DFT results

Within DFT-r2SCAN, hexagonal GeLiTb (P-62m) is found to have a solar-weighted absorptance of an optically thick sample of 52 %, a visible light transmittance of a 10 nm film of 21 %, a spectral extent of optical hyperbolicity of 0.00 eV and a mean imaginary part of the interband dielectric function from 800 to 2500 nm of 12.
monoclinic Cu2O (P21/m) was studied in DFT-r2SCAN, where its solar-weighted absorptance of an optically thick sample equals 69 %, its visible light transmittance of a 10 nm film equals 51 %, its spectral extent of optical hyperbolicity equals 0.00 eV and its mean imaginary part of the interband dielectric function from 800 to 2500 nm equals 4.6.
Within r2SCAN+rVV10, SrZn2Sb2 (Amm2) is found to have a solar-weighted absorptance of an optically thick sample of 61 %, a visible light transmittance of a 10 nm film of 32 %, a spectral extent of optical hyperbolicity of 0.00 eV and a mean imaginary part of the interband dielectric function from 800 to 2500 nm of 1.6.
Within r2SCAN+rVV10, HgCdTeSe (R3m) is found to have a solar-weighted absorptance of an optically thick sample of 71 %, a visible light transmittance of a 10 nm film of 50 %, a spectral extent of optical hyperbolicity of 0.00 eV and a mean imaginary part of the interband dielectric function from 800 to 2500 nm of 2.2.